First-principles data

According to CCSD(T)//ωB97X-D3(BJ), the gas-phase dissociative ionization e⁻ + [CuI]2 → CuI⁺ + CuI + 2 e⁻ (remark: not checked against measurements; includes a large, rough spin-orbit shift) has a 0 K thermochemical threshold energy of 11.31 eV.
At the CCSD(T)//ωB97X-D3(BJ) level, the gas-phase ion-pair formation e⁻ + SiH(NH2)2 → SiH(NH2)⁺ + NH2⁻ + e⁻ (remark: not checked against measurements) shows a 0 K thermochemical threshold energy of 10.50 eV.
According to PBE0-D3(BJ)//ωB97X-D3(BJ), the ionizing electron–Co(CO)2(NO)(PH3) collision in the gas phase that yields the Co(CO)2(PH3) cation, a neutral NO fragment and 2 free electrons (remark: not checked against measurements) has a 0 K thermochemical threshold energy of 8.38 eV.
At the r²SCAN-D4//ωB97X-D3(BJ) level, the gas-phase dissociative ionization e⁻ + BEtCl2 → BCl2⁺ + C2H5 + 2 e⁻ (remark: not checked against measurements) shows a 0 K thermochemical threshold energy of 11.48 eV.
According to ωB97M-V//ωB97X-D3(BJ), the dissociative attachment of a free electron to TaF3Cl2 (gas phase, products TaF3Cl⁻ and Cl) (remark: not checked against measurements) has a 0 K thermochemical threshold energy of 2.11 eV.
According to ωB97M-V//ωB97X-D3(BJ), the gas-phase DI channel e⁻ + WF5(OH) → 2e⁻ + WF4(OH)⁺ + F (remark: not checked against measurements) has a 0 K thermochemical threshold energy of 13.29 eV.
At the r²SCAN-D4//ωB97X-D3(BJ) level, the gas-phase ion-pair formation e⁻ + SiMe3 → SiMe2⁺ + CH3⁻ + e⁻ (remark: not checked against measurements) shows a 0 K thermochemical threshold energy of 10.41 eV.
At the B2GP-PLYP-D3(BJ)//ωB97X-D3(BJ) level, the gas-phase dissociative electron attachment e⁻ + Si(allyl)F3 → SiF3⁻ + allyl (remark: not checked against measurements) shows a 0 K thermochemical threshold energy of 1.26 eV.